Calculated properties

Calculations on In1 Sb1 Te3 (R3m) with r²SCAN+rVV10 yield a density of 6.40 g/cm³, an E$_{hull}$ (compound itself excluded from the hull) of 15 meV/atom and a cohesive energy of 2.85 eV atom⁻¹. With DFT (r2SCAN), we obtain for Ba3 Cl4 F4 Pb1 (P4mm) a density of 5.12 g/cm³, an E$_{hull}$ (compound itself excluded from the hull) of 9 meV/atom and a cohesive energy of 4.68 eV atom⁻¹.